Calculated properties

## neutral complex [Ge(C2O4)2(H2O)2] in water, octahedral, singlet, ligand bound by 4 carboxyl O; ligand, in any protonation state: oxalate
ωB97M-V/SMD//B3LYP-D4 with no outer waters results
lowest Wiberg bond order from Ge to the ligand's carboxyl O: 0.53
highest Wiberg bond order from Ge to the ligand's carboxyl O: 0.56
Wiberg bond order from Ge to water: 0.43